Relaxed structures from a DFT study of these cases:
- a Ga dangling bond (backed by three N) with Zn in place of the Ga near the interface of Si3N4 on the polar faces of Al0.25Ga0.75N
- a Ga dangling bond (backed by three N) near the interface of Si3N4 on the polar faces of Al0.25Ga0.75N

They can include metastable forms and reference structures, such as a clean host or a free molecule. Learned potentials proposed many of the starting structures, and made any amorphous part.

A periodic cell (Al20Ga54H20N146Si50Zn), relaxed in r2SCAN:
291
Lattice="11.4786 0 0 -0.4415 11.4701 0 -0.3003 -0.2072 23.7841" pbc="T T T"
H 7.258 10.319 0.013
N 10.195 1.202 0.468
N 0.04 6.632 0.536
N 9.172 4.409 0.676
N 6.987 1.98 0.776
N 3.83 2.715 0.833
N 0.748 3.522 0.835
N 6.088 5.027 0.766
N 2.123 8.898 0.832
N 10.559 9.68 0.81
N 4.301 11.08 0.773
N 1.633 0.416 0.935
N 3.099 5.804 0.936
N 8.3 7.37 0.911
N 5.24 8.041 0.902
N 7.463 10.423 0.996
Ga 8.738 2.498 1.236
Al 0.402 1.678 1.349
Ga 10.136 7.857 1.324
Al 9.245 10.967 1.302
Ga 6.533 0.279 1.421
Ga 3.355 0.893 1.433
Ga 5.686 3.188 1.395
Ga 10.949 4.872 1.396
Ga 7.833 5.572 1.442
Al 4.76 6.268 1.445
Ga 1.79 7.048 1.368
Al 0.836 10.188 1.404
Ga 2.577 4.097 1.453
Ga 6.984 8.632 1.534
Ga 3.899 9.33 1.488
N 8.786 2.513 3.244
N 9.222 10.935 3.219
N 0.354 1.751 3.264
N 10.96 4.843 3.306
N 10.098 7.839 3.283
N 0.857 10.074 3.315
N 6.522 0.204 3.366
N 3.486 0.951 3.378
N 5.657 3.317 3.352
N 2.573 4.053 3.399
N 7.821 5.544 3.363
N 4.82 6.325 3.365
N 1.732 7.108 3.363
N 6.944 8.61 3.441
N 3.893 9.318 3.413
Ga 1.681 0.442 3.916
Ga 10.092 1.238 3.933
Ga 6.993 2.011 3.927
Ga 9.198 4.283 3.946
Al 3.038 5.825 3.92
Ga 10.541 9.646 3.92
Ga 3.898 2.749 3.986
Ga 0.801 3.515 3.959
Al 6.083 5.053 3.969
Ga -0.037 6.606 3.985
Ga 8.328 7.34 3.97
Al 5.213 8.074 4.006
Al 2.132 8.852 3.986
Ga 7.452 10.431 3.961
Ga 4.338 11.141 4.03
N 2.994 5.837 5.844
N 1.69 0.455 5.889
N 10.089 1.221 5.884
N 6.982 1.953 5.895
N 3.889 2.742 5.93
N 0.77 3.541 5.912
N 9.248 4.295 5.895
N 6.101 5.036 5.853
N -0.036 6.553 5.934
N 8.33 7.354 5.906
N 5.188 8.122 5.885
N 2.159 8.844 5.886
N 10.528 9.645 5.87
N 7.418 10.449 5.912
N 4.363 11.123 5.983
Al 6.545 0.208 6.523
Ga 0.376 1.735 6.546
Ga 8.756 2.494 6.508
Ga 5.664 3.253 6.531
Ga 2.564 4.045 6.52
Al 10.977 4.797 6.517
Ga 7.868 5.551 6.492
Ga 4.769 6.312 6.514
Al 1.716 7.088 6.486
Ga 10.107 7.867 6.525
Ga 6.972 8.638 6.5
Al 3.888 9.355 6.514
Ga 0.824 10.135 6.536
Ga 9.205 10.91 6.537
Ga 3.448 0.957 6.572
N 6.539 0.21 8.423
N 8.75 2.497 8.449
N 10.986 4.784 8.412
N 7.822 5.546 8.428
N 1.72 7.086 8.374
N 6.94 8.62 8.445
N 3.917 9.308 8.399
N 3.415 0.989 8.549
N 0.402 1.699 8.51
N 5.627 3.277 8.488
N 2.604 4 8.48
N 4.823 6.302 8.471
N 10.099 7.9 8.465
N 0.835 10.173 8.501
N 9.206 10.907 8.489
Ga 9.194 4.305 9.026
Ga -0.044 6.595 9.022
Ga 8.309 7.351 9.011
Al 5.218 8.075 9.025
Ga 10.078 1.23 9.106
Ga 6.975 1.991 9.089
Al 3.896 2.764 9.111
Ga 0.835 3.509 9.13
Al 6.105 5.024 9.051
Ga 3.015 5.808 9.091
Ga 2.147 8.848 9.103
Ga 7.422 10.403 9.087
Ga 4.326 11.102 9.056
Al 1.678 0.436 9.151
Ga 10.552 9.68 9.184
N 6.133 4.994 10.946
N -0.022 6.634 10.945
N 8.338 7.372 10.919
N 5.212 8.058 10.91
N 10.05 1.293 11.049
N 3.909 2.812 11.017
N 9.19 4.308 10.95
N 2.958 5.842 11.037
N 4.321 10.976 10.99
N 1.586 0.416 11.055
N 7.033 1.978 11.06
N 0.812 3.487 11.129
N 2.174 8.799 11.07
N 7.426 10.408 11.053
N 10.544 9.732 11.199
Zn 3.449 0.929 11.361
Ga 10.965 4.859 11.521
Ga 6.455 0.171 11.598
Al 0.338 1.695 11.647
Al 8.777 2.575 11.576
Ga 5.667 3.223 11.627
Ga 7.859 5.616 11.581
Ga 4.78 6.256 11.553
Ga 10.091 7.889 11.596
Ga 6.978 8.589 11.555
Al 3.929 9.242 11.591
Al 1.663 7.068 11.67
Ga 9.132 11.014 11.736
Ga 2.6 4.053 11.783
Ga 0.937 10.117 11.847
H 0.208 1.521 13.232
N 6.077 0.106 13.445
N 8.942 2.942 13.386
N 10.793 5.2 13.45
N 6.979 8.286 13.447
N 8.073 5.768 13.5
N 5.013 6.109 13.454
N 1.392 7.152 13.545
N 9.99 7.815 13.492
N 4.061 8.689 13.55
N 2.959 4.279 13.66
N 9.018 -0.003 13.8
N 5.588 3.148 13.762
N 1.588 9.835 13.807
H 6.564 3.428 13.935
H -0.013 4.536 13.866
Si 9.15 4.565 13.933
H 4.256 9.626 13.939
Si 8.394 7.416 14.003
Si 5.49 7.62 14.039
Si -0.215 6.842 14.112
Si 4.557 4.667 14.221
H 0.452 2.66 14.29
Si 2.385 8.343 14.309
H 9.313 10.96 14.347
Si 5.71 1.413 14.539
Si 6.956 11.193 14.484
Si 8.879 1.718 14.565
N 0.561 3.397 15.002
Si 2.178 3.912 15.121
Si 0.909 10.604 15.102
N 7.322 1.393 15.204
N 1.553 0.807 15.368
N 10.683 10.659 15.523
N 9.209 4.319 15.602
N 3.379 2.751 15.709
N 8.464 7.862 15.711
N 4.685 0.505 15.784
N 10.124 1.841 15.766
N 5.689 7.66 15.752
N 6.582 10.182 15.781
N -0.384 6.797 15.866
Si 10.629 3.465 16.027
N 4.708 4.854 15.953
N 2.809 8.048 16.003
Si -0.075 0.814 16.132
Si 3.038 1.192 16.151
H 9.047 5.113 16.207
N 1.95 5.264 16.247
Si 7.035 8.594 16.291
Si 9.804 7.589 16.746
Si 4.372 7.936 16.744
N 1.287 10.024 16.747
Si 4.542 3.365 16.848
Si 5.272 10.872 16.783
H 6.459 2.115 16.963
Si 0.5 5.761 17.005
Si 3.439 5.409 17.057
Si -0.364 10.202 17.144
N 4.242 9.586 17.378
N 11.079 4.217 17.469
Si 2.508 9.166 17.451
N 5.707 2.397 17.597
H 6.812 6.049 17.689
N 2.594 1.363 17.792
N 10.298 8.923 17.787
N -0.136 0.319 17.857
N 9.399 6.438 17.94
N 6.853 0.131 18.034
N 4.053 6.715 17.956
N 7.082 8.777 18.005
N 3.487 4.017 18.057
H 2.036 0.625 18.195
N 0.607 6.755 18.442
H 8.756 2.142 18.488
Si 7.928 5.996 18.646
Si 7.373 10.369 18.735
Si 2.67 2.743 18.797
Si 10.064 3.892 18.906
Si 5.916 1.287 19.017
N 9.648 2.21 18.972
N 8.355 4.432 19.196
Si 10.568 6.518 19.224
N 2.109 8.854 19.189
Si 10.367 0.69 19.271
N 8.981 10.678 19.355
Si 10.111 9.302 19.491
Si 6.503 8.133 19.57
Si 4.274 6.286 19.677
N 4.978 -0.056 19.81
N 1.296 3.034 19.825
Si 1.605 7.274 19.796
N 10.93 4.984 19.932
N 3.814 2.31 19.978
N 5.425 4.91 20.019
N 2.565 5.867 20.132
N 7.499 6.868 20.098
N 4.895 7.932 20.127
N 6.402 2.483 20.24
N 9.901 7.777 20.169
N 6.642 9.761 20.172
Si 7.111 4.052 20.296
N 2.141 0.326 20.363
N -0.027 9.894 20.448
Si 1.718 10.07 20.433
Si 1.124 4.66 20.471
Si 4.895 3.378 20.615
Si 3.774 0.749 20.651
Si 4.782 9.742 20.658
Si 1.125 1.601 20.909
N 10.986 0.941 20.994
H -0.389 10.705 20.966
Si 8.696 7.38 21.321
N 0.704 7.374 21.416
H 0.162 8.238 21.375
N 3.137 9.883 21.529
Si 7.261 10.1 21.772
N 8.366 0.289 22.009
N 7.346 4.33 22.035
N 0.774 4.833 22.184
N 9.546 6.035 22.213
N 8.208 8.753 22.174
H 7.561 0.834 22.344
N 4.071 0.947 22.329
N 4.505 3.654 22.269
N 5.53 10.154 22.26
Si 9.805 1.261 22.37
N 1.666 2.3 22.394
N 10.106 3.041 22.374
H 5.469 6.147 22.395
Si -0.163 6.247 22.501
Si 8.956 4.41 22.687
Si 5.763 4.756 22.798
Si 4.048 10.832 22.809
Si 3.421 2.417 22.897
Si 0.368 3.354 22.896
H 1.898 8.67 23.595
H 10.206 9.448 23.57
H 7.942 7.319 23.684
H 4.968 7.891 23.665

A periodic cell (Al20Ga54H20N146Si50Zn, charge +1, net moment 1 μB), relaxed in r2SCAN:
291
Lattice="11.4786 0 0 -0.4415 11.4701 0 -0.3003 -0.2072 23.7841" pbc="T T T"
H 7.254 10.312 0.018
N 10.194 1.203 0.469
N 0.039 6.633 0.54
N 9.171 4.411 0.68
N 6.984 1.981 0.777
N 3.829 2.716 0.837
N 0.747 3.523 0.838
N 6.086 5.027 0.772
N 2.122 8.898 0.837
N 10.558 9.681 0.814
N 4.298 11.084 0.776
N 1.632 0.417 0.936
N 3.097 5.804 0.941
N 8.299 7.37 0.917
N 5.238 8.042 0.908
N 7.461 10.422 1
Ga 8.735 2.499 1.241
Ga 10.135 7.858 1.329
Al 9.243 10.966 1.305
Ga 6.533 0.279 1.425
Ga 3.352 0.894 1.439
Al 0.401 1.678 1.353
Ga 5.685 3.187 1.402
Ga 10.948 4.872 1.401
Ga 7.832 5.572 1.449
Ga 1.789 7.049 1.374
Al 0.835 10.188 1.407
Ga 2.575 4.098 1.46
Al 4.758 6.27 1.452
Ga 6.982 8.631 1.54
Ga 3.897 9.331 1.492
N 8.784 2.511 3.248
N 9.22 10.933 3.223
N 0.353 1.75 3.268
N 10.959 4.841 3.311
N 10.097 7.837 3.288
N 0.855 10.073 3.319
N 6.521 0.202 3.371
N 3.484 0.95 3.384
N 5.655 3.316 3.359
N 2.571 4.051 3.406
N 7.819 5.542 3.369
N 4.818 6.323 3.372
N 1.731 7.106 3.369
N 6.942 8.608 3.447
N 3.892 9.317 3.418
Ga 1.678 0.44 3.918
Ga 10.09 1.236 3.934
Ga 6.992 2.009 3.93
Ga 9.196 4.281 3.949
Al 3.036 5.823 3.925
Ga 10.539 9.645 3.921
Ga 3.896 2.747 3.991
Ga 0.799 3.513 3.962
Al 6.081 5.051 3.973
Ga -0.038 6.605 3.988
Ga 8.326 7.338 3.973
Al 5.211 8.072 4.01
Al 2.131 8.85 3.99
Ga 7.45 10.429 3.963
Ga 4.337 11.139 4.033
N 1.688 0.451 5.894
N 10.087 1.218 5.887
N 6.98 1.95 5.901
N 3.887 2.738 5.938
N 0.768 3.537 5.918
N 9.245 4.291 5.9
N 6.099 5.032 5.86
N 2.992 5.833 5.852
N -0.038 6.549 5.94
N 8.328 7.35 5.911
N 5.186 8.117 5.891
N 2.157 8.839 5.892
N 10.526 9.642 5.873
N 7.416 10.445 5.916
N 4.361 11.12 5.988
Al 6.543 0.203 6.522
Ga 0.373 1.73 6.545
Ga 8.755 2.49 6.506
Ga 5.663 3.249 6.532
Ga 2.561 4.041 6.521
Al 10.975 4.793 6.517
Ga 7.867 5.548 6.492
Ga 4.767 6.308 6.515
Al 1.714 7.084 6.488
Ga 10.105 7.864 6.524
Ga 6.97 8.635 6.5
Al 3.885 9.351 6.514
Ga 0.822 10.131 6.535
Ga 9.203 10.907 6.535
Ga 3.446 0.951 6.572
N 6.538 0.203 8.426
N 10.983 4.779 8.418
N 7.818 5.541 8.432
N 1.719 7.078 8.383
N 6.937 8.613 8.448
N 3.914 9.302 8.403
N 0.399 1.694 8.514
N 8.749 2.492 8.452
N 5.625 3.271 8.497
N 2.602 3.993 8.491
N 4.818 6.296 8.48
N 10.097 7.894 8.468
N 0.833 10.167 8.505
N 9.205 10.903 8.491
N 3.413 0.981 8.556
Ga 9.19 4.3 9.022
Al 6.103 5.02 9.047
Ga -0.048 6.591 9.02
Ga 8.307 7.347 9.007
Al 5.216 8.07 9.023
Ga 10.077 1.225 9.104
Ga 6.977 1.983 9.081
Al 3.894 2.753 9.104
Ga 0.828 3.502 9.12
Ga 3.012 5.801 9.087
Ga 2.144 8.843 9.1
Ga 7.422 10.396 9.081
Ga 4.325 11.095 9.052
Al 1.674 0.429 9.15
Ga 10.549 9.674 9.177
N -0.025 6.629 10.948
N 8.334 7.367 10.92
N 5.208 8.049 10.915
N 3.91 2.796 11.027
N 9.186 4.302 10.951
N 6.131 4.991 10.952
N 4.322 10.966 10.992
N 1.582 0.411 11.062
N 10.049 1.288 11.053
N 7.033 1.97 11.061
N 0.81 3.484 11.135
N 2.957 5.827 11.058
N 2.17 8.788 11.074
N 7.428 10.4 11.051
N 10.542 9.725 11.198
Zn 3.447 0.907 11.355
Ga 10.956 4.856 11.516
Ga 4.784 6.252 11.547
Ga 6.976 8.585 11.548
Ga 6.458 0.159 11.589
Al 0.333 1.69 11.649
Al 8.776 2.569 11.574
Ga 5.675 3.216 11.6
Ga 7.862 5.613 11.575
Ga 10.085 7.885 11.591
Al 3.924 9.235 11.586
Ga 2.599 4.031 11.735
Al 1.656 7.062 11.668
Ga 9.134 11.007 11.728
Ga 0.928 10.107 11.838
H 0.211 1.554 13.239
N 6.098 0.098 13.441
N 8.928 2.941 13.387
N 10.773 5.201 13.447
N 6.97 8.283 13.446
N 8.052 5.767 13.504
N 4.991 6.108 13.466
N 9.983 7.81 13.491
N 1.401 7.115 13.557
N 4.052 8.682 13.553
N 3.002 4.252 13.703
N 9.033 -0.009 13.798
N 5.602 3.142 13.789
N 1.569 9.808 13.81
H 6.591 3.403 13.92
H -0.037 4.534 13.858
Si 9.133 4.563 13.936
H 4.244 9.621 13.939
Si 8.386 7.415 14.006
Si 5.483 7.633 14.046
Si -0.228 6.835 14.115
H 0.46 2.686 14.289
Si 4.636 4.662 14.262
Si 2.38 8.332 14.319
H 9.331 10.957 14.344
Si 5.745 1.4 14.529
Si 6.974 11.18 14.481
Si 8.89 1.71 14.56
N 0.551 3.425 15.004
Si 0.905 10.597 15.101
N 7.339 1.381 15.209
Si 2.135 3.965 15.181
N 1.56 0.807 15.348
N 10.684 10.667 15.525
N 9.194 4.324 15.607
N 3.338 2.805 15.716
N 8.459 7.866 15.712
N 4.686 0.542 15.764
N 10.134 1.851 15.759
N 5.685 7.663 15.756
N 6.578 10.182 15.781
N -0.389 6.804 15.868
Si 10.613 3.478 16.036
N 4.739 4.864 15.978
N 2.808 8.047 16.011
Si -0.074 0.819 16.13
Si 3.04 1.198 16.121
H 9.03 5.122 16.208
N 1.954 5.304 16.267
Si 7.033 8.596 16.3
N 1.286 10.032 16.746
Si 9.799 7.598 16.752
Si 4.372 7.953 16.751
Si 5.277 10.887 16.782
Si 4.569 3.385 16.869
H 6.471 2.122 16.968
Si 0.484 5.784 17.021
Si 3.451 5.434 17.077
Si -0.364 10.21 17.149
N 4.235 9.608 17.364
N 11.082 4.23 17.47
Si 2.503 9.176 17.459
N 5.711 2.398 17.596
H 6.816 6.055 17.69
N 2.6 1.388 17.764
N 10.294 8.932 17.788
N -0.123 0.333 17.856
N 9.4 6.446 17.946
N 6.848 0.14 18.032
N 3.484 4.018 18.044
N 4.066 6.732 17.967
N 7.076 8.784 18.009
H 1.979 0.671 18.118
N 0.602 6.772 18.449
H 8.74 2.155 18.522
Si 7.928 6.003 18.652
Si 7.371 10.377 18.738
Si 2.672 2.744 18.804
Si 10.063 3.902 18.912
Si 5.911 1.288 19.031
N 9.654 2.221 18.963
N 8.357 4.439 19.199
Si 10.565 6.529 19.237
N 2.112 8.862 19.189
Si 10.369 0.701 19.274
N 8.981 10.691 19.346
Si 10.108 9.312 19.496
Si 6.505 8.142 19.581
Si 4.281 6.3 19.697
N 4.979 -0.054 19.811
N 1.304 3.041 19.824
Si 1.604 7.284 19.803
N 10.934 4.991 19.933
N 3.836 2.307 19.957
N 5.421 4.913 20.012
N 2.566 5.873 20.124
N 7.498 6.873 20.102
N 4.897 7.942 20.137
N 6.409 2.489 20.24
N 9.896 7.789 20.175
N 6.644 9.771 20.176
N 2.142 0.339 20.344
Si 7.117 4.058 20.304
N -0.026 9.904 20.444
Si 1.718 10.082 20.43
Si 1.125 4.667 20.478
Si 4.9 3.381 20.621
Si 3.774 0.749 20.652
Si 4.782 9.751 20.666
Si 1.125 1.606 20.911
N 10.987 0.948 20.992
H -0.388 10.714 20.965
Si 8.694 7.386 21.331
N 0.704 7.379 21.415
H 0.165 8.244 21.378
N 3.134 9.898 21.526
Si 7.26 10.11 21.779
N 8.364 0.298 22.008
N 7.345 4.337 22.038
N 0.775 4.838 22.187
N 9.547 6.039 22.214
N 8.204 8.761 22.177
N 4.069 0.955 22.327
N 4.501 3.657 22.269
N 5.527 10.163 22.262
H 7.562 0.842 22.351
Si 9.803 1.267 22.378
N 1.667 2.305 22.393
N 10.107 3.046 22.374
H 5.465 6.146 22.396
Si -0.163 6.25 22.509
Si 8.956 4.414 22.694
Si 5.76 4.759 22.807
Si 4.045 10.841 22.816
Si 3.419 2.421 22.904
Si 0.368 3.358 22.901
H 1.897 8.67 23.6
H 10.206 9.449 23.574
H 7.939 7.315 23.69
H 4.966 7.89 23.671

A periodic cell (Al20Ga54H20N146Si50Zn, charge +2), relaxed in r2SCAN:
291
Lattice="11.4786 0 0 -0.4415 11.4701 0 -0.3003 -0.2072 23.7841" pbc="T T T"
H 7.246 10.315 0.014
N 10.194 1.203 0.465
N 0.037 6.634 0.536
N 9.17 4.41 0.676
N 6.983 1.982 0.786
N 3.828 2.718 0.834
N 0.743 3.524 0.837
N 6.083 5.028 0.765
N 2.121 8.901 0.829
N 10.557 9.682 0.807
N 4.297 11.084 0.775
N 8.296 7.37 0.911
N 5.236 8.044 0.898
N 1.633 0.425 0.961
N 3.088 5.803 0.967
N 7.458 10.423 0.995
Ga 8.738 2.501 1.244
Ga 10.128 7.862 1.33
Al 9.24 10.966 1.305
Ga 6.533 0.275 1.43
Ga 3.369 0.898 1.447
Al 0.385 1.69 1.358
Ga 5.683 3.193 1.405
Ga 10.942 4.875 1.403
Ga 7.832 5.574 1.448
Ga 1.77 7.062 1.38
Al 0.829 10.178 1.409
Ga 2.565 4.079 1.465
Al 4.773 6.276 1.45
Ga 6.981 8.632 1.54
Ga 3.898 9.331 1.494
N 8.784 2.512 3.243
N 9.22 10.935 3.219
N 0.353 1.751 3.266
N 10.958 4.843 3.308
N 10.096 7.84 3.284
N 0.855 10.078 3.312
N 6.52 0.205 3.369
N 3.481 0.953 3.383
N 5.655 3.317 3.355
N 2.571 4.057 3.402
N 7.817 5.544 3.364
N 4.812 6.325 3.363
N 1.731 7.108 3.362
N 6.941 8.609 3.443
N 3.891 9.32 3.414
Ga 1.677 0.443 3.932
Ga 10.087 1.234 3.937
Ga 6.992 2.01 3.936
Al 3.036 5.827 3.936
Ga 10.536 9.647 3.924
Ga 3.898 2.75 3.995
Ga 0.795 3.517 3.967
Ga 9.194 4.284 3.951
Al 6.081 5.053 3.974
Ga -0.043 6.607 3.991
Ga 8.325 7.34 3.976
Al 5.21 8.077 4.011
Al 2.132 8.856 3.992
Ga 7.45 10.429 3.966
Ga 4.338 11.141 4.037
N 1.688 0.455 5.896
N 10.087 1.222 5.885
N 6.98 1.954 5.899
N 3.886 2.743 5.934
N 0.769 3.54 5.915
N 9.245 4.294 5.897
N 6.098 5.037 5.856
N 2.991 5.837 5.851
N -0.037 6.553 5.936
N 8.328 7.354 5.908
N 5.185 8.12 5.887
N 2.156 8.843 5.888
N 10.526 9.646 5.871
N 7.416 10.449 5.914
N 4.36 11.124 5.986
Al 6.543 0.207 6.526
Ga 8.755 2.494 6.511
Ga 5.663 3.254 6.535
Ga 2.561 4.046 6.527
Al 10.975 4.797 6.519
Ga 7.867 5.552 6.495
Ga 4.768 6.313 6.519
Al 1.713 7.089 6.492
Ga 10.105 7.868 6.526
Ga 6.97 8.638 6.502
Al 3.885 9.354 6.517
Ga 0.821 10.134 6.54
Ga 9.203 10.911 6.539
Ga 3.446 0.956 6.577
Ga 0.372 1.734 6.55
N 6.538 0.208 8.426
N 10.985 4.783 8.416
N 7.82 5.546 8.431
N 1.719 7.084 8.381
N 6.938 8.619 8.447
N 3.915 9.307 8.403
N 0.4 1.7 8.514
N 8.749 2.497 8.452
N 5.625 3.276 8.494
N 2.602 4 8.488
N 4.82 6.301 8.478
N 10.097 7.899 8.467
N 0.833 10.172 8.505
N 9.205 10.908 8.491
N 3.414 0.988 8.554
Ga 9.192 4.304 9.024
Al 6.104 5.024 9.048
Ga -0.047 6.595 9.02
Ga 8.307 7.352 9.008
Al 5.218 8.075 9.024
Ga 10.078 1.23 9.106
Ga 6.976 1.988 9.085
Al 3.894 2.762 9.11
Ga 0.832 3.508 9.127
Ga 3.014 5.807 9.089
Ga 2.145 8.848 9.1
Ga 7.422 10.402 9.083
Ga 4.325 11.101 9.055
Al 1.675 0.436 9.151
Ga 10.549 9.679 9.178
N 6.134 4.994 10.95
N -0.024 6.633 10.948
N 8.336 7.372 10.921
N 5.212 8.055 10.915
N 3.908 2.808 11.027
N 9.189 4.307 10.953
N 2.961 5.838 11.05
N 4.32 10.974 10.993
N 1.583 0.418 11.06
N 10.051 1.294 11.054
N 7.033 1.974 11.062
N 0.814 3.489 11.136
N 2.171 8.796 11.073
N 7.427 10.406 11.052
N 10.542 9.729 11.2
Zn 3.448 0.921 11.359
Ga 10.961 4.858 11.514
Ga 4.786 6.256 11.545
Ga 6.978 8.592 11.548
Ga 6.456 0.166 11.589
Al 8.777 2.573 11.575
Ga 5.672 3.22 11.606
Ga 7.861 5.615 11.569
Ga 10.089 7.888 11.586
Al 3.926 9.241 11.583
Al 0.336 1.697 11.65
Al 1.661 7.067 11.662
Ga 9.134 11.014 11.726
Ga 2.601 4.048 11.763
Ga 0.93 10.116 11.83
H 0.211 1.545 13.242
N 6.089 0.101 13.443
N 8.931 2.943 13.389
N 10.783 5.2 13.449
N 6.974 8.292 13.45
N 8.065 5.774 13.501
N 5.02 6.103 13.46
N 9.985 7.803 13.49
N 1.398 7.133 13.553
N 4.056 8.681 13.553
N 2.982 4.285 13.684
N 9.026 -0.005 13.799
N 5.595 3.142 13.781
N 1.575 9.816 13.81
H 6.579 3.411 13.929
H -0.026 4.531 13.858
Si 9.144 4.563 13.935
H 4.251 9.621 13.938
Si 8.386 7.423 14.007
Si 5.489 7.63 14.043
Si -0.22 6.832 14.115
Si 4.599 4.658 14.242
H 0.457 2.676 14.29
Si 2.385 8.338 14.308
H 9.323 10.958 14.341
Si 5.733 1.409 14.528
Si 6.968 11.184 14.479
Si 8.885 1.712 14.561
N 0.558 3.413 15.007
Si 2.158 3.944 15.148
Si 0.903 10.595 15.102
N 7.331 1.384 15.208
N 1.556 0.802 15.361
N 10.68 10.661 15.526
N 9.204 4.327 15.607
N 3.351 2.782 15.723
N 8.464 7.867 15.714
N 4.687 0.529 15.774
N 10.127 1.848 15.766
N 5.69 7.658 15.757
N 6.578 10.181 15.781
N -0.383 6.801 15.871
Si 10.621 3.472 16.032
N 4.727 4.857 15.969
N 2.813 8.045 16.008
Si -0.078 0.816 16.129
Si 3.037 1.194 16.134
H 9.04 5.124 16.207
N 1.956 5.286 16.265
Si 7.035 8.595 16.296
Si 9.804 7.593 16.75
N 1.283 10.022 16.747
Si 4.378 7.939 16.751
Si 5.278 10.885 16.776
Si 4.554 3.373 16.858
H 6.467 2.119 16.972
Si 0.491 5.771 17.015
Si 3.45 5.421 17.071
Si -0.367 10.206 17.147
N 4.231 9.599 17.361
N 11.081 4.223 17.474
Si 2.501 9.17 17.458
N 5.699 2.384 17.597
H 6.815 6.049 17.691
N 2.592 1.37 17.779
N 10.296 8.926 17.792
N -0.128 0.325 17.859
N 9.404 6.445 17.949
N 6.845 0.132 18.034
N 4.061 6.724 17.966
N 7.075 8.78 18.008
H 1.967 0.66 18.136
N 3.49 4.019 18.058
H 8.754 2.147 18.495
N 0.606 6.76 18.452
Si 7.931 5.997 18.648
Si 7.37 10.373 18.738
Si 2.673 2.739 18.801
Si 10.065 3.894 18.91
Si 5.906 1.28 19.026
N 9.651 2.214 18.971
N 8.362 4.437 19.202
Si 10.569 6.524 19.235
N 2.113 8.855 19.191
Si 10.367 0.695 19.272
N 8.979 10.685 19.351
Si 10.107 9.311 19.492
Si 6.506 8.139 19.575
Si 4.282 6.293 19.689
N 4.98 -0.066 19.814
N 1.311 3.036 19.835
Si 1.609 7.277 19.801
N 10.943 4.987 19.934
N 3.838 2.298 19.956
N 5.428 4.911 20.014
N 2.57 5.87 20.134
N 7.506 6.875 20.101
N 4.899 7.934 20.134
N 6.407 2.486 20.232
N 9.895 7.785 20.177
N 6.645 9.765 20.177
Si 7.119 4.053 20.301
N 2.141 0.329 20.353
N -0.028 9.894 20.45
Si 1.717 10.073 20.433
Si 1.139 4.663 20.48
Si 4.897 3.379 20.614
Si 3.773 0.743 20.651
Si 4.783 9.74 20.668
Si 1.123 1.597 20.912
N 10.985 0.94 20.994
H -0.393 10.703 20.973
Si 8.693 7.382 21.336
N 0.695 7.373 21.41
H 0.165 8.245 21.379
N 3.133 9.886 21.53
Si 7.261 10.106 21.778
N 8.361 0.296 22.007
N 7.344 4.33 22.036
N 0.78 4.834 22.19
N 9.548 6.032 22.21
N 8.206 8.757 22.18
H 7.557 0.84 22.343
N 4.07 0.949 22.327
N 4.498 3.655 22.265
N 5.528 10.156 22.263
Si 9.802 1.263 22.375
N 1.661 2.292 22.402
N 10.107 3.043 22.37
H 5.462 6.144 22.39
Si -0.165 6.245 22.509
Si 8.955 4.409 22.692
Si 5.761 4.757 22.8
Si 4.047 10.835 22.815
Si 3.42 2.416 22.901
Si 0.363 3.353 22.899
H 1.898 8.67 23.592
H 10.2 9.447 23.567
H 7.934 7.318 23.685
H 4.968 7.898 23.662
